Calculated properties

When a Ge dangling bond (backed by three O) near the interface of GeO2 on Ge(001) (3.7 Å into the amorphous GeO2 from interface 2, total charge 0, reaction: Ge• + H2O → Ge-OH + H) is calculated with r2SCAN + harmonic transition-state theory (remark: one path at one site in one model; the released atom ends up bonded, not free; the reactants have a lower arrangement; only H's modes are counted; no tunnelling; not checked against measurements), the deuterium kinetic isotope effect (k_H/k_D) on the forward rate constant at 125 °C is 5.2 and the deuterium kinetic isotope effect (k_H/k_D) on the forward rate constant at 400 °C is 2.8.

We ran HSE06+rVV10 on r2SCAN+rVV10 geometries on one Sr atom on free-standing pristine monolayer 1T-SnS2 (remark: the same calculation in r2SCAN+rVV10 missed its lab check; may not be converged; at its deepest site an atom of Sn is displaced; a lower state that displaces an atom of the sheet isn't counted) and found that its E_bind at the most favourable binding site, free-atom reference, positive when bound is 3.75 eV.

When an O atom (of a hydroxyl; neighbours Ga at 1.90 Å (which has 5 O), In at 2.08 Å (5 O); H at 0.987 Å; 0.99 Å from the defect) at interstitial H (charge +1; as a hydroxyl; nearest metals Ga at 2.5 Å, In at 2.7 Å, In at 2.8 Å, Ga at 3.1 Å and In at 3.1 Å) in a-InGaO (In:Ga = 2:1) (1 eV broadening applied, energy calibrant: measured ZnO peak) is calculated with r2SCAN with a full core hole (remark: such values missed their lab check; a learned potential made the glass; includes a lasting rearrangement of the glass), the oxygen K-edge photoabsorption onset (defined by σ reaching 0.25 Mb) is 533.59 eV, the center of gravity of the O K-edge absorption from 528 to 548 eV is 539.56 eV, the energy position of peak 1 of 3 in the O K-edge X-ray absorption near-edge structure is 536.4 eV, the position of the 2nd of 3 oxygen K-edge absorption peaks is 539.0 eV and the position of the 3rd of 3 oxygen K-edge X-ray absorption peaks is 547.0 eV.

When the gas-phase reaction Ru(CH2CHCHCH2)(C6H5C2H5) + NH2 ⟶ Ru(cyclo[C(CHCH3)CHCHCHCHCH])(CH2CHCHCH2) + NH3, an abstraction (PhEt: ethylbenzene) is calculated with transition-state theory with Eckart tunneling on ωB97M-V//ωB97X-D3(BJ) (remark: not checked against measurements), the log₁₀ of the second-order rate constant (cm³ molecule⁻¹ s⁻¹) in the infinite-pressure limit at 100 °C is -15.9, the log₁₀ of the second-order rate constant (cm³ molecule⁻¹ s⁻¹) in the infinite-pressure limit at 200 °C is -15.5, the log₁₀ of the second-order rate constant (cm³ molecule⁻¹ s⁻¹) in the infinite-pressure limit at 300 °C is -15.1 and the log₁₀ of the second-order rate constant (cm³ molecule⁻¹ s⁻¹) in the infinite-pressure limit at 400 °C is -14.8.

When H on Se's site in Zn4SeS3 (P-43m) (an ordered alloy) is calculated with HSE06, the nearest-neighbour H–Zn distance, charge state +1 is 1.78 Å, the off-center displacement of H (charge state +1) is 0.73 Å, the nearest-neighbour H–Zn distance, charge state -1 is 1.69 Å and the off-center displacement of H (charge state -1) is 1.21 Å.

When the reaction Ni(CH2CHCH2)* → Ni(CH2CHCH)* + H* on Al-terminated Ni2Al3(10-11) is calculated with harmonic transition-state theory on rev-vdW-DF2 (remark: this method missed its lab check on barriers), the log10 of the forward rate coefficient in s⁻¹ at 200 °C is 3.4, the log10 of the forward rate coefficient in s⁻¹ at 300 °C is 5.0, the log10 of the forward rate coefficient in s⁻¹ at 400 °C is 6.1 and the log10 of the backward rate constant in site⁻¹ s⁻¹ at 300 °C and unit coverages is 4.7.

We ran r2SCAN on Mg at the coincidence interface of Ir(111) with bcc Ta(110) (substituting on the most open Ir site, one solute atom per 0.77 nm², matched at 6:5 surface cells, rotated by 19.5°, Ta strained by 0.8% and -1.3%) (remark: not checked against measurements; an idealized interface, with no sites tried inside the Ta) and found that its segregation energy relative to a substitutional site in bulk Ir (negative = favorable segregation) is 0.92 eV.

We ran DD-PBE0 on HSE06 geometries on Sn replacing La in hexagonal La2O3 (P-3m1, no. 164) (0 charge state, S = 1/2, near-C3v symmetry) (remark: this charge is never the stable one) and found that its total lanthanum spin population is 0.05 electrons, its total oxygen spin population is 0.52 electrons and its total tin spin population is 0.44 electrons.